Calculated properties

* TiN (100) (Fm-3m)/SrSn2As2 (0001) (R-3m) interface, lattice match 2: r²SCAN+rVV10 W_sep 0.563 J m⁻², closest atomic contact across the interface 3.01 Å, work function difference (TiN minus SrSn2As2) -0.980 eV
* NdOBr (001) (P4/nmm)/LaOBr (001) (P4/nmm) interface: r²SCAN+rVV10 W_sep 0.500 J m⁻², closest atomic contact across the interface 3.50 Å, dipole potential step across the interface 0.118 eV
* Al (110) (Fm-3m)/ZnAl2O4 (110) (Fd-3m) interface: r²SCAN+rVV10 (remark: this method failed a lab check: work of separation) W_sep 1.68 J m⁻²
* Mg3Sb2 (10-11) (P-3m1)/LiI (100) (Fm-3m) interface: r²SCAN+rVV10 W_sep 0.400 J m⁻², closest atomic contact across the interface 2.80 Å, dipole potential step across the interface -0.0145 eV